HgV3O7 in R-3 by r2SCAN meta-GGA => net spin moment 0.00 Bohr magnetons per atom
DyAlO3 in R-3c by HSE06 hybrid DFT => net spin moment 1.00 Bohr magnetons per atom
CoNi in P6_3/mmc, on the lattice of CoCu by BLYP => net spin moment 1.20 Bohr magnetons per atom [experiment: unstrained CoNi (Fm-3m): saturation moment per atom 1.2 μB (extrapolated to 0 K and infinite field, magnetic induction)]
Mg2MnB6 in C2/m by DFT (PBEsol) => net spin moment 0.32 Bohr magnetons per atom